- B8 aluminium phosphide, Zn interstitial: r²SCAN Zn–host binding energy for a single guest atom -1.29 eV, intercalation voltage for one added Zn atom -0.64 V, ΔV on adding one Zn atom 21.9 Å³, change in total magnetic moment of the cell on adding one Zn atom 0.00 μ_B
- hexagonal LiTaO₂ in P6₃/mmc, no. 194, Zn interstitial: r²SCAN Zn–host binding energy for a single guest atom -7.62 eV, intercalation voltage for one added Zn atom -3.81 V, ΔV on adding one Zn atom 24.2 Å³, change in total magnetic moment of the cell on adding one Zn atom 0.00 μ_B
- cubic YSc₃O₆ in Ia-3, no. 206, Zn interstitial: r²SCAN Zn–host binding energy for a single guest atom -5.55 eV, intercalation voltage for one added Zn atom -2.77 V, ΔV on adding one Zn atom 12.4 Å³, change in total magnetic moment of the cell on adding one Zn atom 0.00 μ_B
- monoclinic NiRuS₄ in P2₁/c, no. 14, Zn interstitial: r²SCAN (remark: with the framework broken) Zn–host binding energy for a single guest atom -1.67 eV
- trigonal Sc₄In₂O₉ in P-3c1, no. 165, Zn interstitial: r²SCAN Zn–host binding energy for a single guest atom -4.90 eV, intercalation voltage for one added Zn atom -2.45 V, ΔV on adding one Zn atom 15.8 Å³, change in total magnetic moment of the cell on adding one Zn atom 0.00 μ_B
- monoclinic Y₂PtGe in P2₁/m, no. 11, Zn interstitial: r²SCAN Zn–host binding energy for a single guest atom -1.24 eV, intercalation voltage for one added Zn atom -0.62 V, ΔV on adding one Zn atom 14.1 Å³, change in total magnetic moment of the cell on adding one Zn atom 0.00 μ_B
- monoclinic Sr₂Pd₆Ge in C2/m, no. 12, Zn interstitial: r²SCAN (remark: with the framework broken) Zn–host binding energy for a single guest atom -0.88 eV
- Hf6C5 in C2/m, interstitial Zn: r²SCAN Zn–host binding energy for a single guest atom -2.53 eV, intercalation voltage for one added Zn atom -1.26 V, ΔV on adding one Zn atom 12.2 Å³, change in total magnetic moment of the cell on adding one Zn atom 0.00 μ_B
- monoclinic MgMo₂O₇ (magnesium dimolybdate) in P2₁/c, no. 14, Zn interstitial: r²SCAN (remark: with the framework broken) Zn–host binding energy for a single guest atom -0.94 eV
- Pb3SnTe4 in P4/mmm, interstitial Zn: r²SCAN+rVV10 (remark: with the framework broken) Zn–host binding energy for a single guest atom -1.06 eV
- Hf3Zr6O in Cmc21, interstitial Zn: r²SCAN Zn–host binding energy for a single guest atom -1.82 eV, intercalation voltage for one added Zn atom -0.91 V, ΔV on adding one Zn atom 18.5 Å³, change in total magnetic moment of the cell on adding one Zn atom 0.00 μ_B